DFT results

With PBEsol, we obtain for a slab model of the (100) surface of Au2Zr (about 7 Å thick, with Pd for the outermost Au) a mean density of states in a window of roughly ±0.2 eV centred on E_F of 1.232 states/eV per atom.

With r2SCAN, we obtain for the (010) surface of WRhPt (Imm2) (9.7 Å film) a mean density of states in a window of roughly ±0.2 eV centred on E_F of 0.996 states/eV per atom.

Calculations on a slab model of the (11-20) surface of LaSi3Ta (about 9 Å thick (on the ordered crystal's own axes), with Ge for the outermost Si) with PBEsol yield a mean density of states in a window of roughly ±0.2 eV centred on E_F of 0.640 states/eV per atom.

With HSE06, we obtain for SrMnNiGe2 (I-4m2) a mean density of states in a window of roughly ±0.2 eV centred on E_F of 0.325 states/eV per atom, a DOS spin polarization near E_F of 29.51 % and a maximum local spin moment of 3.847 μB.